{"formula": "AuPt3", "sg": "I4/mmm", "xc": "r²SCAN", "ρ(300 K) [μΩ·cm]": 15.0}
{"formula": "ZrTiHfN3", "sg": "Imm2", "case": "in the ZrTiNbN3 lattice", "xc": "r²SCAN", "ρ(300 K) [μΩ·cm]": 22.0}
{"formula": "NbW3MoC5", "sg": "P3m1", "xc": "r²SCAN", "ρ(300 K) [μΩ·cm]": 26.3}
{"formula": "LuHfZr2", "sg": "Cmmm", "xc": "GGA-PBEsol", "ρ(300 K) [μΩ·cm]": 47.0}
{"formula": "RuRh3", "sg": "P6_3/mmc", "xc": "GGA-PBEsol", "ρ(300 K) [μΩ·cm]": 12.0}
{"formula": "La2Cu2I", "sg": "P-6m2", "xc": "r²SCAN", "ρ(300 K) [μΩ·cm]": 92.6}
{"formula": "TiPdP", "sg": "P-62m", "case": "on the lattice of ScPdP", "xc": "r²SCAN", "remark": "doubtful", "ρ(300 K) [μΩ·cm]": 319.2}
{"formula": "TaWZr2C4", "sg": "P2/m", "xc": "GGA-PBEsol", "ρ(300 K) [μΩ·cm]": 31.7}
{"formula": "Ti2RhAl3", "sg": "P3m1", "xc": "GGA-PBEsol", "ρ(300 K) [μΩ·cm]": 44.7}
{"formula": "LaCuAlSi2", "sg": "I4mm", "case": "in the LaPtAlSi2 lattice", "xc": "r²SCAN", "ρ(300 K) [μΩ·cm]": 22.2}
{"formula": "SbAuNiSn", "sg": "P3m1", "xc": "GGA-PBEsol", "ρ(300 K) [μΩ·cm]": 11.8}
{"formula": "Ti3Ru4Ta", "sg": "Pmmm", "xc": "r²SCAN", "ρ(300 K) [μΩ·cm]": 12.7}
{"formula": "Ti5VAu2", "sg": "P-4m2", "xc": "GGA-PBEsol", "ρ(300 K) [μΩ·cm]": 31.3}
{"formula": "Zr2ZnAl3", "sg": "R-3m", "xc": "r²SCAN", "ρ(300 K) [μΩ·cm]": 21.5}
{"formula": "L12 TiNi3", "sg": "Pm-3m", "xc": "GGA-PBEsol", "remark": "doubtful: two programs disagree under PBEsol", "ρ(300 K) [μΩ·cm]": 16.4}
{"formula": "BaAuGaSn2", "sg": "I4mm", "xc": "GGA-PBEsol", "ρ(300 K) [μΩ·cm]": 18.3}